{"compound": "Bi2GeTe4", "space_group": "R-3m", "method": "r2SCAN+rVV10", "static dielectric constant ε0": 419.3}